Computed values

1. tetragonal TiCo$_3$Al$_2$ in P4/mmm, no. 123: r2SCAN (remark: doubtful) C$_{44}$ 125.0 GPa, orbital moment of the most magnetic element 0.019 Bohr magnetons, ν (Hill average) 0.261, polycrystalline P-wave velocity 6.991 km/s, isotropic aggregate V$_S$ 3.977 km/s, Θ$_D$ (elastic) 574.9 K
2. Eu2CuH6 in P-3m1: MACE-MPA-0 (machine-learned potential) C$_{44}$ 52.43 GPa, ν (Hill average) 0.218, polycrystalline P-wave velocity 4.232 km/s, isotropic aggregate V$_S$ 2.541 km/s, Θ$_D$ (elastic) 385.6 K
3. PdPtNiGa in P4/nmm: MACE-MPA-0 (machine-learned potential) C$_{44}$ 84.99 GPa, ν (Hill average) 0.353, polycrystalline P-wave velocity 4.509 km/s, isotropic aggregate V$_S$ 2.146 km/s, Θ$_D$ (elastic) 298.9 K
4. tetragonal ZnBe$_4$S$_2$Se$_3$ in I$\bar{4}$m2, no. 119: SevenNet-l3i5 (machine-learned potential) C$_{44}$ 53.67 GPa, ν (Hill average) 0.278, polycrystalline P-wave velocity 5.888 km/s, isotropic aggregate V$_S$ 3.266 km/s, Θ$_D$ (elastic) 418.4 K